First-principles data

Sn3Pb3S2Te4 in Pm (+1% uniaxial strain along [100]) was studied in N12, where its atomic volume equals 31 A^3/atom. IrRuLaAsP in Imm2 was studied in PBEsol+DMFT, where its calculated electronic band gap equals 0.0 eV.